## orthorhombic SbClF2 (Ama2)
r2SCAN+rVV10 results
heat of formation: -2.01 eV atom⁻¹

## orthorhombic TiMoB2 (Amm2)
r²SCAN results
heat of formation: -0.86 eV atom⁻¹

## orthorhombic Cs2SiAs2 (Ibam)
HSEsol results
heat of formation: -0.56 eV atom⁻¹

## tetragonal Na2LiVO4 (I-4)
r²SCAN results
heat of formation: -2.40 eV atom⁻¹

## triclinic Y5Co3C8Cl2 (P1)
GGA-PBE results
heat of formation: -0.63 eV atom⁻¹

## hexagonal BaCrO3 (P6_3/mmc)
r2SCAN+U results
heat of formation: -2.57 eV atom⁻¹

## monoclinic CoFe5O8 (C2/m)
HSE06 results
heat of formation: -1.72 eV atom⁻¹

## tetragonal Y2BiO3Br3 (P4/nmm)
r2SCAN+rVV10 results
heat of formation: -2.61 eV atom⁻¹

## hexagonal TmAg4Al (P6_3mc)
r²SCAN results
heat of formation: -0.24 eV atom⁻¹

## monoclinic TlAuSe2 (P2_1/c)
r2SCAN+rVV10 results
heat of formation: -0.22 eV atom⁻¹

## Cs2HgSe (Fm-3m)
GGA-PBE results
heat of formation: -0.78 eV atom⁻¹

## orthorhombic lithium vanadyl phosphate (Cmme)
r²SCAN results
heat of formation: -2.55 eV atom⁻¹